r2SCAN+rVV10 gives a short-circuited RuAl(110)/Hf₀.₅Zr₀.₅O₂(001)/RuAl(110) capacitor with a ferroelectric Pca2_1 film (8 cation planes thick, ordered alloy, CsCl-type RuAl strained to fit the film, abrupt single-domain model, polarization counted from cubic fluorite, with 1/2 O added and 1/2 H added for each outermost cation at its top interface, at the top electrode) (remark: this method missed its lab check; includes any change in the interface's bonding) a change in the electron barrier on polarization switching (pointing away from the electrode minus toward it) of -0.22 eV and an effective screening length of -0.018 Å.

RPBE on r2SCAN+rVV10 geometries predicts that a shorted capacitor of wurtzite AlN (0001) between Ti-ended TiN(111) electrodes (8 cation planes thick, rock-salt TiN strained to fit the film, abrupt single-domain model, with 1/3 N removed for each outermost cation at its top interface, at the top electrode) (remark: the same calculation in r2SCAN+rVV10 missed its lab check; sensitive to spin; includes any change in the interface's bonding) has a change in the electron barrier on polarization switching (pointing away from the electrode minus toward it) of -0.65 eV.

PBEsol on r2SCAN+rVV10 geometries gives a shorted capacitor of wurtzite AlN (0001) between Pt(111) electrodes (8 cation planes thick, fcc Pt strained to fit the film, abrupt single-domain model, with 1/3 N removed for each outermost cation at its top interface, at the top electrode) (remark: the same calculation in r2SCAN+rVV10 missed its lab check; an electrode reconstructed; includes any change in the interface's bonding) a change in the electron barrier on polarization switching (pointing away from the electrode minus toward it) of 1.34 eV.

PBEsol on r2SCAN+rVV10 geometries gives an orthorhombic (Pca2_1) Hf₀.₅Zr₀.₅O₂(001) ferroelectric capacitor with O-terminated IrO₂(100) electrodes at zero bias (8 cation planes thick, ordered alloy, rutile IrO2 strained to fit the film, abrupt single-domain model, polarization counted from cubic fluorite, with 1/2 N added for each outermost cation at its top interface, at the bottom electrode) (remark: the same calculation in r2SCAN+rVV10 missed its lab check; an electrode reconstructed; includes any change in the interface's bonding) a change in the electron barrier on polarization switching (pointing away from the electrode minus toward it) of 1.80 eV.

PBEsol on r2SCAN+rVV10 geometries predicts that an orthorhombic (Pca2_1) HfO₂(111) ferroelectric capacitor with Ru(0001) electrodes at zero bias (6 cation planes thick, hcp Ru strained to fit the film, abrupt single-domain model, polarization counted from cubic fluorite, with 1/2 O removed and 1/2 F added for each outermost cation at its top interface, at the bottom electrode) (remark: the same calculation in r2SCAN+rVV10 missed its lab check; includes any change in the interface's bonding) has a change in the electron barrier on polarization switching (pointing away from the electrode minus toward it) of -0.25 eV.

LDA on r2SCAN+rVV10 geometries predicts that an orthorhombic (Pca2_1) Hf₀.₅Zr₀.₅O₂(001) ferroelectric capacitor with Ta-terminated TaN(111) electrodes at zero bias (8 cation planes thick, ordered alloy, rock-salt TaN strained to fit the film, abrupt single-domain model, polarization counted from cubic fluorite, with 1/2 O added and 1/2 H added for each outermost cation at its top interface, at the top electrode) (remark: the same calculation in r2SCAN+rVV10 missed its lab check; an electrode reconstructed; a band edge may be pinned at the Fermi level; includes any change in the interface's bonding) has a change in the electron barrier on polarization switching (pointing away from the electrode minus toward it) of -0.89 eV.

r2SCAN+rVV10 predicts that a wurtzite ZnO(0001) thin-film capacitor with its top and bottom Ni(111) electrodes shorted together (idealized single-domain stack with sharp interfaces, film of 8 cation planes, its in-plane lattice imposed on cubic close-packed Ni) (remark: this method missed its lab check; a band edge is near the Fermi level in r2SCAN+rVV10, so carriers may spill into the film; includes any change in the interface's bonding) has a change in the electron barrier on polarization switching (pointing away from the electrode minus toward it) of -0.85 eV and an effective screening length of -0.042 Å.

RPBE on r2SCAN+rVV10 geometries gives an orthorhombic (Pca2_1) Hf₀.₅Zr₀.₅O₂(001) ferroelectric capacitor with Ti-terminated TiN(111) electrodes at zero bias (8 cation planes thick, ordered alloy, rock-salt TiN strained to fit the film, abrupt single-domain model, polarization counted from cubic fluorite, with 1/2 O removed for each outermost cation at its top interface, at the bottom electrode) (remark: the same calculation in r2SCAN+rVV10 missed its lab check; includes any change in the interface's bonding) a change in the electron barrier on polarization switching (pointing away from the electrode minus toward it) of 0.53 eV.

RPBE on r2SCAN+rVV10 geometries predicts that an orthorhombic (Pca2_1) ZrO₂(001) ferroelectric capacitor with Ti-terminated TiN(111) electrodes at zero bias (8 cation planes thick, rock-salt TiN strained to fit the film, abrupt single-domain model, polarization counted from cubic fluorite, with 1/2 H added for each outermost cation at its top interface, at the top electrode) (remark: the same calculation in r2SCAN+rVV10 missed its lab check; a band edge is near the Fermi level in r2SCAN+rVV10, so carriers may spill into the film; electrons in the film probably pin an interface's barrier; includes any change in the interface's bonding) has a change in the electron barrier on polarization switching (pointing away from the electrode minus toward it) of 0.07 eV.

LDA on r2SCAN+rVV10 geometries gives an MFM capacitor of P4mm-phase PbZr₀.₅Ti₀.₅O₃ (001) with its O-terminated IrO₂(101) top and bottom electrodes shorted (11 cation planes thick, ending in PbO, ordered alloy, rutile IrO2 strained to fit the film, single domain) (remark: the same calculation in r2SCAN+rVV10 missed its lab check; the electrode is strained by up to 5.9%; an interface reacted; includes any change in the interface's bonding) a change in the electron barrier on polarization switching (pointing away from the electrode minus toward it) of 0.42 eV.

r2SCAN+rVV10 predicts that a shorted ferroelectric capacitor of (001)-oriented Hf₀.₅Zr₀.₅O₂ (space group Pca2_1) with VO₂-terminated SrVO₃(001) electrodes (8 cation planes thick, ordered alloy, cubic perovskite SrVO3 strained to fit the film, abrupt single-domain model, polarization counted from cubic fluorite) (remark: this method missed its lab check; the electrode is strained by up to 6.8%; an electrode reconstructed; sensitive to spin; includes any change in the interface's bonding) has a change in the electron barrier on polarization switching (pointing away from the electrode minus toward it) of -0.34 eV and an effective screening length of -0.026 Å.

TASK on r2SCAN+rVV10 geometries gives a shorted capacitor of polar (Pca21) Hf0.5Zr0.5O2 (001) on Ti-ended TiN(111) and under Au(111) (8 cation planes thick, ordered alloy, rock-salt TiN and fcc Au strained to fit the film, abrupt single-domain model, polarization counted from cubic fluorite, at the bottom electrode) (remark: the same calculation in r2SCAN+rVV10 missed its lab check; an electrode reconstructed; includes any change in the interface's bonding) a change in the electron barrier on polarization switching (pointing away from the electrode minus toward it) of 1.00 eV.

PBEsol on r2SCAN+rVV10 geometries predicts that a shorted PbZr₀.₅Ti₀.₅O₃-based FeCAP (P4mm phase, (001) orientation) with Ag(001) electrodes (16 cation planes thick, ending in (Zr,Ti)O2 below and PbO above, ordered alloy, fcc Ag strained to fit the film, single domain, at the bottom electrode) (remark: the same calculation in r2SCAN+rVV10 missed its lab check; sensitive to the k-mesh; an interface reacted; a band edge may be pinned at the Fermi level; includes any change in the interface's bonding) has a change in the electron barrier on polarization switching (pointing away from the electrode minus toward it) of 1.58 eV.

r2SCAN+rVV10 gives a shorted PbTiO₃-based FeCAP (P4mm phase, (001) orientation) with Ir(001) electrodes (16 cation planes thick, ending in TiO2 below and PbO above, fcc Ir strained to fit the film, abrupt single-domain model, at the bottom electrode) (remark: this method missed its lab check; carriers spilled into the film in r2SCAN+rVV10, so barriers and fields reflect a pinned band edge, not the interface; includes any change in the interface's bonding) a change in the electron barrier on polarization switching (pointing away from the electrode minus toward it) of 1.22 eV and an effective screening length of 0.066 Å.

TASK on r2SCAN+rVV10 geometries predicts that a shorted capacitor of wurtzite Al0.67Sc0.33N (0001) between Pt(111) electrodes (8 cation planes thick, ordered alloy with zigzag chains of the rarer cation, fcc Pt strained to fit the film, abrupt single-domain model, with Hf in place of all the outermost cations at its top interface, at the bottom electrode) (remark: the same calculation in r2SCAN+rVV10 missed its lab check; includes any change in the interface's bonding) has a change in the electron barrier on polarization switching (pointing away from the electrode minus toward it) of -0.39 eV.

PBEsol with a finer k-mesh on r2SCAN+rVV10 geometries gives an orthorhombic (Pca2_1) Hf₀.₅Zr₀.₅O₂(111) ferroelectric capacitor with Ru(0001) electrodes at zero bias (6 cation planes thick, ordered alloy, hcp Ru strained to fit the film, abrupt single-domain model, polarization counted from cubic fluorite, with Mo in place of all the outermost cations and 1 O added for each outermost cation at its top interface, at the bottom electrode) (remark: the same calculation in r2SCAN+rVV10 missed its lab check; rough, as the potential in the film isn't linear; includes any change in the interface's bonding) a change in the electron barrier on polarization switching (pointing away from the electrode minus toward it) of -0.10 eV.